DFT results

MEAM (force field) run on Mn2Fe3Co3 intermetallic (No. 25), under uniaxial strain of +3.6% in the [100] direction finished: strain energy per atom = 5.888 meV/atom, stress along the uniaxial loading direction (positive for tension) = 1.544 GPa
PBEsol run on FePtPdNi intermetallic (No. 47), -4.5% (010) biaxial strain (remark: doubtful) finished: strain energy per atom = 56.72 meV/atom